First-principles data

formula	space group	system	method	Voronoi atomic spin population ρ [electrons]
diamond cubic Si	Fd-3m	N on Si's site next to interstitial O, charge 0, spin 1/2, about C1 symmetry, nucleus: Si with 4 Si at 2.35 to 2.36 Å, 5.84 Å from the atom with the most spin	DD-PBE0 on HSE06 geometries	0.019